First-principles data

trigonal Ta3Re7 (#156) by TPSS (remark: doubtful: the average over energy may be far from the value at the Fermi level itself, and can even change the other way) -> density of states within about 0.2 eV of the Fermi level 0.904 states/eV per atom
tetragonal MoSiC2 (#115), +3% equibiaxial strain in (001) by TPSS -> density of states within about 0.2 eV of the Fermi level 0.659 states/eV per atom, mean Fermi velocity 3.924 10⁵ m/s
MgSnGe2O7 (C2) by r²SCAN -> volume 12 Å³ per atom
trigonal yttrium oxyselenide (Y2O2Se) (#164), keeping the La2O2Se lattice by GGA-PBEsol (remark: without LO-TO splitting) -> highest zone-center phonon 409 cm⁻¹